DFT results

## uncovered W(110) vs. NH₂/NH-terminated amorphous Si₃N₄ (4.3 and 4.3 per nm² respectively), initial uptake of Mo(CO)6 after the inhibitor acetic acid (100 Pa; a layer with a one-molecule gap in each cell wherever it stays), precursor partial pressure 10 Pa
transition-state theory on r²SCAN+rVV10 (no better than guessing on published processes) results
remark: this method missed its lab check on sticking probabilities; first steps on ideal surfaces, not a film's selectivity; one patch of a glass that a learned potential made; the slab has a lower form; this approach missed its lab check on selectivity; uptake on W(110) may be too low
log10 of the relative uptake rate on W(110) versus Si₃N₄ at 150 °C: -15.2
log10 of the relative uptake rate on W(110) versus Si₃N₄ at 250 °C: -12.9
log10 of the relative uptake rate on W(110) versus Si₃N₄ at 350 °C: -11.2